Computed values

formula	space group	case	theory	C_Q(⁴³Ca) [MHz]	spin-up minus spin-down electron count in the atom's Voronoi cell [electrons]
alpha-Al2O3	R-3c	Ca on Al's site next to Y on Al's site, charge 0, spin 1/2, about C1 symmetry, nucleus: Ca with 6 O at 2.04 to 2.47 Å, part of the defect, 2.47 Å from the atom with the most spin	PBEsol on HSE06 geometries	-5.69	0.000